Calculations on the Pd2AuCu2(001) surface (#12) (12.9 Å film) with r2SCAN+SOC yield a work function Φ of 4.57 eV.
Calculations on the Pd8As2P(100) surface (#12) (13.5 Å film) with GGA-PBEsol yield a calculated band gap of 0.00 eV.
Calculations on AuSb2F12 (#2) with LDA (remark: doubtful: a missing or small moment may come from starting with too little spin, or none) yield a DOS within ~0.4 eV of EF of 0.184 states/eV per atom.
With r2SCAN-L, we obtain for Sn_{Ga} in Pt2Ga2Al (#164) (1 in 18) a DOS within ~0.4 eV of EF of 0.200 states/eV per atom.